Formula & Symmetry & Functional & Remark & Energy of mixing from ZrSn2S2Se4 and ZrSn2Te2Se4 in the Cm structure [meV/atom] \\
\hline
ZrSn2TeSSe4 & Cm & PBEsol & doubtful: it includes the strain energy of another functional's geometry & 12.30 \\